Computed values

Q: What does HSE12 give for InGaSe3 (P2_1/m, monoclinic)?
A: The calculated energy gap is 1.46 eV.